HSE gives the Ba3ZnON2 (001) surface in #123 (outermost layer BaO, subsurface Ba, from the bulk band edges) (remark: The ionisation energy lies outside the usual range, so it may be wrong) a CBM depth below vacuum of 1.16 eV.
r2SCAN+rVV10 predicts that the ordered GeTe0.875Se0.125 (11-20) surface in #160 (outermost layer half a plane of Ge2Te4, subsurface Ge, from the bulk band edges) has a CBM depth below vacuum of 4.15 eV.
r²SCAN gives the Y11Nb3O24 (12-1) surface in #1 (outermost layer 5 O, subsurface 4 O, from the bulk band edges) a CBM depth below vacuum of 2.56 eV.
r2SCAN+rVV10 gives the BaB2S4 (10-14) surface in #167 (outermost layer S, subsurface Ba, from the bulk band edges) a CBM depth below vacuum of 3.06 eV.